DFT results

[DFT (PBE)] TaSe₂, 2D slab, lattice fixed to that of TaS₂: frequency of the lowest Γ-point optical mode (negative values denote imaginary frequencies) = 139.8 cm-1
[optB86b-vdW] CaSrO4 (I422), +3% uniaxial strain along [001]: frequency of the lowest Γ-point optical mode (negative values denote imaginary frequencies) = 160.6 cm-1
[DFT (PBEsol)] Ru₄PbSi₃ (#146): frequency of the lowest Γ-point optical mode (negative values denote imaginary frequencies) = 109.7 cm-1
[DFT (PBE)] Mg3CdF8 (Pm-3m): frequency of the lowest Γ-point optical mode (negative values denote imaginary frequencies) = -172.6 cm-1, relative permittivity εr (electronic contribution, averaged over directions) = 2.277, static refractive index n(0) averaged over directions = 1.509, birefringence (ne − no) = 0.000
[PET-OMAD-S (machine-learned potential)] Cu₄S₂SeTe (#160): frequency of the lowest Γ-point optical mode (negative values denote imaginary frequencies) = 34.15 cm-1
[MACE-MPA-0 (machine-learned potential)] TiCo₂Cu (#156): frequency of the lowest Γ-point optical mode (negative values denote imaginary frequencies) = 83.54 cm-1
[EAM (force field)] β-Ti₃Au, -0.8% isotropic strain within the (001) plane: frequency of the lowest Γ-point optical mode (negative values denote imaginary frequencies) = 54.83 cm-1
[DFT (PBE)] InAlN₂ (#156), uniaxial ε_[0001] = +2%, ε⊥ = 0: frequency of the lowest Γ-point optical mode (negative values denote imaginary frequencies) = 144.2 cm-1
[DFT (LDA)] GaTe (#194), lattice fixed to that of GaSe: frequency of the lowest Γ-point optical mode (negative values denote imaginary frequencies) = 32.74 cm-1
[PET-OMAD-S (machine-learned potential)] Ta₂MoHg (#225): frequency of the lowest Γ-point optical mode (negative values denote imaginary frequencies) = 103.8 cm-1
[GFN1-xTB (tight binding)] TiSe₂, 2D slab: frequency of the lowest Γ-point optical mode (negative values denote imaginary frequencies) = 143.4 cm-1
[DFT (PBEsol)] wurtzite InAs (P63mc), +1% biaxial strain in the (0001) plane: frequency of the lowest Γ-point optical mode (negative values denote imaginary frequencies) = 38.01 cm-1
[DFT (PBEsol)] TiGeO₄ (#14), -3% strain applied along the [100] axis: frequency of the lowest Γ-point optical mode (negative values denote imaginary frequencies) = 59.67 cm-1, relative permittivity εr (electronic contribution, averaged over directions) = 6.196, static refractive index n(0) averaged over directions = 2.489
[MACE-MPA-0 (machine-learned potential)] CdZnTe2 (P3m1), -3% uniaxial strain along [11-20]: frequency of the lowest Γ-point optical mode (negative values denote imaginary frequencies) = 33.89 cm-1
[PET-MAD-S 1.6 (machine-learned potential)] Pt2Si (I4/mmm) (remark: doubtful): frequency of the lowest Γ-point optical mode (negative values denote imaginary frequencies) = 155.4 cm-1
[DFT (LDA)] AlMoN₂ (#164): frequency of the lowest Γ-point optical mode (negative values denote imaginary frequencies) = 238.7 cm-1
[PW91] antifluorite Na₂Te, +1.6% strain applied along the [111] axis: frequency of the lowest Γ-point optical mode (negative values denote imaginary frequencies) = 124.8 cm-1, relative permittivity εr (electronic contribution, averaged over directions) = 4.277
[SevenNet-0 (machine-learned potential)] Li₂AuAs (#225): frequency of the lowest Γ-point optical mode (negative values denote imaginary frequencies) = -61.82 cm-1
[PET-OMat-S (machine-learned potential)] Sc2GaN3 (I4/mmm): frequency of the lowest Γ-point optical mode (negative values denote imaginary frequencies) = -51.03 cm-1
[revPBE+D3(BJ)] wurtzite BP (P63mc): frequency of the lowest Γ-point optical mode (negative values denote imaginary frequencies) = 218.2 cm-1
[PBE+D3(BJ)] HfPtS₂Se₂ (#6), applied [010]–[100] shear of +2.25%: frequency of the lowest Γ-point optical mode (negative values denote imaginary frequencies) = 75.00 cm-1
[DFT (r2SCAN)] Zn3S2Te (I-4m2), -4.5% biaxial strain in the (001) plane, other dimensions held: frequency of the lowest Γ-point optical mode (negative values denote imaginary frequencies) = 53.44 cm-1
[PET-MAD-S 1.6 (machine-learned potential)] InBNAs (#160), lattice fixed to that of GaBNAs: frequency of the lowest Γ-point optical mode (negative values denote imaginary frequencies) = 93.24 cm-1
[MACE-MPA-0 (machine-learned potential)] filled skutterudite EuRu₄P₁₂: frequency of the lowest Γ-point optical mode (negative values denote imaginary frequencies) = 57.91 cm-1